Computed values

Q: What does PET-OMAD-S (machine-learned potential) give for BaCu2AlS4 (I-42m) (remark: without LO-TO splitting)?
A: The highest Γ-point phonon frequency is 445 cm^-1.